Calculated properties

stepped Si(001)-2x1:H surface, SB steps, no rebonding at the edge, reaction GeH4(g) + H* → GeH3* + H2(g) (exchange with a surface group; the molecule's Ge atom gives one of its own H atoms to the leaving group, and takes the surface's) at a surface Si atom at a step's edge, surface cell area 4.73 nm²
functional: ωB97M-V//r2SCAN+rVV10 with a CCSD(T) cluster correction
remark: not checked against measurements
binding energy before reaction (negative if bound): -0.26 eV
energy of the separated products relative to the separated reactants: -0.16 eV
pre-desorption reaction energy, from separated reactants to adsorbed products: -0.20 eV
energy cost of desorbing the gaseous product from the surface: 0.04 eV